| Compound | System | Functional | Remark | Result |
|---|---|---|---|---|
| OH-terminated amorphous SiO₂ (4.1 OH nm⁻²) | reaction [C4H12NSi]* + Ru(C6H6)(chd) → [C4H12NSi]Ru(C6H6)* + chd (Ru(C6H6)(chd) = (benzene)(1,3-cyclohexadiene)ruthenium) at a full inhibitor layer of bis(dimethylamino)dimethylsilane (bound by SiMe2(NMe2)2 + H* → SiC4H12N* + C2H7N; 2.1 per nm²), less one molecule per cell,, supercell area 1.45 nm², p_gas = 10 Pa | transition-state theory on rev-vdW-DF2//r2SCAN+rVV10 | not checked against measurements; a spectator ligand has slipped on or left its metal; an unconfirmed saddle; one patch of a glass that a learned potential made; the reference layer relaxed to a lower form; the slab has a lower form; with estimated vibrations | log10 of the net rate per site in s⁻¹, ignoring competing reactions (150 °C) -25.1; log10 of the net rate per site in s⁻¹, ignoring competing reactions (250 °C) -20.6; log10 of the net rate per site in s⁻¹, ignoring competing reactions (350 °C) -17.5 |
| clean copper (111) surface | reaction RuCp2 → C10H9Ru* + H* (by C-H scission; RuCp2 = bis(cyclopentadienyl)ruthenium), supercell area 0.88 nm², p_gas = 10 Pa | transition-state theory on optB88-vdW//r2SCAN+rVV10 | r2SCAN+rVV10 missed its lab check on sticking probabilities; assumes that the H is carried off | log10 of the net rate per site in s⁻¹, ignoring competing reactions (150 °C) -3.6; log10 of the net rate per site in s⁻¹, ignoring competing reactions (250 °C) -2.8; log10 of the net rate per site in s⁻¹, ignoring competing reactions (350 °C) -2.3; log10 of the net rate per site in s⁻¹, ignoring competing reactions (450 °C) -1.9 |
| OH-terminated amorphous Al₂O₃ (7.2 OH nm⁻²) | reaction SiMe2(nOct)(NMe2) → SiMe2(nOct)* + NMe2* (SiMe2(nOct)(NMe2) = (dimethylamino)dimethyl(octyl)silane), supercell area 2.22 nm², p_gas = 10 Pa | transition-state theory on optB88-vdW//r2SCAN+rVV10 | r2SCAN+rVV10 missed its lab check on sticking probabilities; a lower path may exist; crowded by its periodic images; one patch of a glass that a learned potential made; other bonds change too; the product can fall back, so it assumes a further step that takes 1 s; the slab has a lower form; with estimated vibrations | log10 of the net rate per site in s⁻¹, ignoring competing reactions (150 °C) -11.2; log10 of the net rate per site in s⁻¹, ignoring competing reactions (250 °C) -8.5; log10 of the net rate per site in s⁻¹, ignoring competing reactions (350 °C) -10.1; log10 of the net rate per site in s⁻¹, ignoring competing reactions (450 °C) -11.2 |
| clean tungsten (110) surface | reaction HfCp2Me2 → Hf(C5H5)2Me* + Me* (HfCp2Me2 = bis(cyclopentadienyl)dimethylhafnium) at a full inhibitor layer of acetylacetone (enol) (bound by Hacac → C5H7O2* + ½ H2; 2.7 per nm²), less one molecule per cell,, supercell area 1.48 nm², p_gas = 10 Pa | transition-state theory on optB88-vdW//r2SCAN+rVV10 | not checked against measurements; no saddle was found; the product can fall back, so it assumes a further step that takes 1 s; the products lie above the transition state; with estimated vibrations | log10 of the net rate per site in s⁻¹, ignoring competing reactions (150 °C) -9.8; log10 of the net rate per site in s⁻¹, ignoring competing reactions (250 °C) -8.1; log10 of the net rate per site in s⁻¹, ignoring competing reactions (350 °C) -9.1 |